First-principles data

Q: What does DFT (r2SCAN) give for the (1 7 0) face of NaRhPb2 [Cmcm, orthorhombic]?
A: The surface energy is 0.50 J/m^2.